DFT results

* intermetallic TiNiAl₂ in #63, in the ScNiAl₂ lattice: GGA-PBEsol DOS within ~0.2 eV of E_F 0.712 states/eV per atom
* Sr₄GeS₅ in #79: HSE12s volume 26.4 Å3/atom
* HgPbSe2 in P-4m2, +1% biaxial strain in the (110) plane: LDA volume 32.4 Å3/atom
* sodium silver bromide Na₂Ag₃Br₅ in #12: GGA-PBEsol CBM effective mass 0.23 m_e
* ordered LiTe₀.₇₅S₀.₂₅ in #1: r2SCAN+D3(BJ)-ATM (remark: doubtful) average high-frequency dielectric constant 9.370, static refractive index n(0) averaged over directions 3.061
* lithium hafnium bromide Li₂HfBr₆ in #162: LDA formation energy -1.93 eV/atom
* vanadium rhodium silicide V₂RhSi₂ in #127: GGA-PBEsol elastic modulus C33 236.0 GPa, elastic modulus C44 147.2 GPa, Voigt-Reuss-Hill Poisson ratio ν_VRH 0.270, longitudinal wave velocity of the polycrystalline aggregate 7.340 km/s, transverse sound velocity v_t of the polycrystalline aggregate 4.122 km/s, elastic Debye temperature θ_D 580.8 K
* Mg2V2O7 in C2/m, on the lattice of Cd2V2O7: M08-SO calculated smallest direct gap 7.750 eV